LDA gives the (110) surface of LiGe2N3 [Cmc21] (14.3 Å film) an ionisation energy of 5.88 eV. GGA-PBEsol gives the (010) surface of YScInN3 [Imm2] (4.7 Å film) an ionisation energy of 3.89 eV.